First-principles data

formula & symmetry & theory & mean atomic volume [Å³/atom] \\
\hline
KH$_{2}$Cl$_{3}$ & P2$_{1}$ & r2SCAN+rVV10 & 22.1 \\